First-principles data

vdW-DF-C09 gives ordered SbGaS0.5Se2.5 (Cm, monoclinic) (remark: doubtful: so small a gap may close between the k-points) a calculated energy band gap of 0.08 eV.
DFT-r2SCAN predicts that rokühnite (H4FeO2Cl2) (remark: doubtful) has a calculated energy band gap of 0.62 eV.
DFT-HSE06 gives CaCu4In (F-43m, cubic) (at 2 GPa) a calculated energy band gap of 0.00 eV.
TASK predicts that SrAs2Se3S (P1, triclinic) (P1 order with 41% unlike pairs) has a calculated energy band gap of 1.82 eV.
RS-DDH predicts that AcInOSe2 (P4/nmm) (on the lattice of AcInOS2) has a calculated energy band gap of 1.51 eV.
HSE06+D3 predicts that silicon monotelluride (C2, monoclinic) (+1% uniaxial strain along [100], other dimensions held) has a calculated energy band gap of 0.75 eV. Measurements on unstrained SiTe (amorphous) find an optical gap of 1.24 eV (mobility edge to mobility edge transition, pump-probe reflectivity).
DFT-HSE06 gives Mg2AlBiO6 (R3, rhombohedral) (+1.6% biaxial strain in the (0001) plane) a calculated energy band gap of 3.08 eV.
PBEsol0 gives C18H16N2O4 (P-1) (-2% biaxial strain in the (100) plane) a calculated energy band gap of 4.21 eV.
rMS-RPBEl predicts that Sn3CuNi2 (R-3c) (on the lattice of Sn3CuAg2) has a calculated energy band gap of 0.00 eV.
DFT-PBEsol predicts that Mn2Fe2PtNi3 (C2/m, monoclinic) has a calculated energy band gap of 0.00 eV.
DFT-PBEsol predicts that Sn3SeTe2 (P-3m1, trigonal) (+1% uniaxial strain along [0001]) has a calculated energy band gap of 0.00 eV.
HSE06+D3(BJ) gives C6H16ClIN2Zn (C2/c) (at 2 GPa) a calculated energy band gap of 6.05 eV.
DFT-HSE06 predicts that Sn4CdSe2Te3 (R3m, rhombohedral) has a calculated energy band gap of 0.41 eV.
PBEsol+DMFT gives Ni3Sb2 (Ibam) (+2% biaxial strain in the (001) plane, other dimensions held) a calculated energy band gap of 0.00 eV.
CAM-B3LYP gives AgHg2InSe2S2 (P1, triclinic) a calculated energy band gap of 3.12 eV.
WC predicts that Co2NiGa (P4/mmm, tetragonal) (on the lattice of Pt2NiGa) has a calculated energy band gap of 0.00 eV.